| Compound | Space group | Theory | Remark | Result | experiment |
|---|---|---|---|---|---|
| ThTlF$_5$ | P2$_1$/c | r2SCAN shifted to the HSE06 gap | - | onset of direct absorption at 1 per μm 5.91 eV; calculated onset above band gap 0.03 eV; onset of direct absorption at 10 per μm 5.92 eV; direct absorption at 589 nm 0.00 per μm; efficiency of an ideal solar cell 0.5 μm thick by direct absorption 0.0 % | - |
| C$_{20}$H$_{16}$Cl$_2$N$_4$O$_8$Pt | P$\bar{1}$ | r2SCAN+rVV10 shifted to the HSE06 gap | - | onset of direct absorption at 1 per μm 3.54 eV; calculated onset above band gap 0.10 eV; onset of direct absorption at 10 per μm 3.59 eV; direct absorption at 589 nm 0.00 per μm; efficiency of an ideal solar cell 0.5 μm thick by direct absorption 1.1 % | - |
| In$_6$Pt$_4$Ca | I$\bar{4}$2m | r²SCAN | - | interband ε2 (3 eV) 20; interband ε2 (5 eV) 6.2 | - |
| TiS$_3$ | Cmcm | r2SCAN+rVV10 shifted to the HSE06 gap | - | refractive index at 589 nm (along a) 3.43; refractive index at 589 nm (along b) 3.19; refractive index at 589 nm (along c) 2.63 | - |
| weberite-type AlNiAg$_2$F$_7$ | - | r2SCAN+U | - | net moment 0.0 μB per atom | saturation moment per atom 0.00755 μB (spontaneous moment, extrapolated to 0 K, magnetisation) |
| Sr$_4$B$_2$O$_8$ | P$\bar{1}$ | r²SCAN | - | shear modulus 27.1 GPa; Young's modulus 71.0 GPa; Poisson ratio 0.31; density 4.00 g/cm³; hydrostatic bulk modulus 56.9 GPa; universal anisotropy index 0.80 | - |
| Ba2ThBe2As4 | C2/m | HSE | - | calculated band gap 0.6 eV | - |
| Mg2Zn2Al | P4/mbm | r²SCAN | - | nearest neighbours (Zn–Zn) 2.48 Å; nearest neighbours (Zn–Al) 2.58 Å; nearest neighbours (Mg–Zn) 2.78 Å | - |
| KTlSeO4 | Cmcm | r²SCAN | - | calculated band gap 4.2 eV | - |
| C18H22CuN4O6 | P-1 | r2SCAN+rVV10 | - | field gradient Vzz (Cu) -4.04 ×10²¹ V/m²; field gradient's asymmetry (Cu) 0.61; quadrupole coupling size (Cu) 21.5 MHz; highest NQR line (Cu) 11.4 MHz | - |
| Ca2SnGeSe4 | P2/m | r2SCAN+rVV10 | - | field gradient Vzz (Sn) 0.67 ×10²¹ V/m²; field gradient's asymmetry (Sn) 0.02; field gradient Vzz (Ge) 0.72 ×10²¹ V/m²; field gradient's asymmetry (Ge) 0.24; quadrupole coupling size (Ge) 3.43 MHz; highest NQR line (Ge) 0.569 MHz | - |
| ZnPt$_9$Ti$_2$ | P4/mmm | r²SCAN | - | interband ε2 (0.5 eV) 23; interband ε2 (0.75 eV) 30; interband ε2 (1 eV) 42; interband ε2 (1.25 eV) 46; interband ε2 (1.5 eV) 39; interband ε2 (2 eV) 46 | - |
| NiCo$_3$P$_4$O$_{16}$ | Pm | r2SCAN+U shifted to the HSE06 gap | - | refractive index at 589 nm (along b) 2.10; refractive index at 589 nm (nearly perpendicular to the bc plane) 2.49; refractive index at 589 nm (at 8° from c) 2.85 | - |
| Pt$_4$BaSi$_{12}$ | Im$\bar{3}$ | r²SCAN | - | mean Bader charge (Ba) 1.24 e; mean Bader charge (Pt) -1.62 e; mean Bader charge (Si) 0.44 e | - |
| Zn$_2$Rb$_3$Cs$_3$O$_5$ | Cm | HSE | - | calculated least direct gap 3.06 eV; calculated band gap with spin-orbit coupling 2.96 eV | - |
| Zn$_3$IrMg$_2$ | R$\bar{3}$m | r²SCAN | metallic, and in good metals electrons carry most of the heat | bulk over shear modulus 1.72; longitudinal sound speed 5.07 km/s; transverse sound speed 2.91 km/s; mean sound speed 3.23 km/s; Debye temperature 384 K; minimum lattice thermal conductivity 0.97 W/(m K) | - |
| Al$_5$IrRh$_4$ | P4/mmm | r²SCAN | - | reflectance (450 nm) 41 %; reflectance (550 nm) 44 %; reflectance (633 nm) 47 %; reflectance (650 nm) 48 % | - |
| ScNaTe$_4$ | P4/nbm | HSE | - | calculated least direct gap 1.26 eV; calculated band gap with spin-orbit coupling 0.29 eV; calculated least direct gap with spin-orbit coupling 1.21 eV | - |
| Al$_8$Cu$_4$Y | I4/mmm | r²SCAN | - | interband ε2 (3 eV) 22; interband ε2 (5 eV) 6.5 | - |
| Ti$_2$UPaO$_8$ | P1 | r2SCAN+U | - | energy of formation -3.6 eV per atom | - |
| PdBF$_5$ | P4/n | r²SCAN | - | gap slope with pressure -20.3 meV/GPa; calculated gap slope with log volume 0.73 eV; calculated least direct gap slope with log volume 0.70 eV; log moment slope with log volume 0.02; hydrostatic bulk modulus 36.0 GPa | - |
| PtZr$_5$ | P4/mmm | r²SCAN | - | unscreened plasma energy of free electrons 4.50 eV; least unscreened plasma energy over polarisations 3.35 eV; lowest plasmon 15.84 eV; plasmonic quality −ε1/ε2 at 633 nm 0.33; sunlight absorbed by an opaque piece 36 %; daylight through a 10 nm film 23 % | - |
| In$_3$Sc$_5$ | Cmmm | r²SCAN | - | largest spin moment within a sphere 0.75 μB | - |
| Tl$_2$ZnMg$_3$Y$_2$Gd | Amm2 | r²SCAN | - | states at Fermi level with spin-orbit coupling 0.38 per eV per atom | - |